Computed values

Calculations on VNb3Sc4Si4 (I-42m) with MACE-MPA-0 (machine-learned potential) (remark: doubtful: the cell and its end members may not have kept one structure) yield a ΔE_mix vs. P4/nmm ScNbSi and P4/nmm ScVSi of -2.489 meV/atom.